Simulation summary

formula & symmetry & method & result \\
\hline
PtScSi & Pnma, no. 62 & DFT (r2SCAN) & rms displacement along one axis at 298 K (Sc) 0.075 Å; rms displacement along one axis at 298 K (Pt) 0.069 Å; rms displacement along one axis at 298 K (Si) 0.075 Å \\
Zn2GeSiN4 & I-42m & DFT (r2SCAN) & rms displacement along one axis at 298 K (Zn) 0.067 Å; rms displacement along one axis at 298 K (Ge) 0.054 Å; rms displacement along one axis at 298 K (Si) 0.054 Å; rms displacement along one axis at 298 K (N) 0.061 Å \\
Sn2Zn3O7 & Cmc21, no. 36 & DFT (r2SCAN) & rms displacement along one axis at 298 K (Zn) 0.082 Å; rms displacement along one axis at 298 K (Sn) 0.058 Å; rms displacement along one axis at 298 K (O) 0.083 Å \\
Mo2ScO7F & P2/c, no. 13 & DFT (r2SCAN) & rms displacement along one axis at 298 K (Sc) 0.070 Å; rms displacement along one axis at 298 K (Mo) 0.065 Å; rms displacement along one axis at 298 K (O) 0.095 Å; rms displacement along one axis at 298 K (F) 0.116 Å \\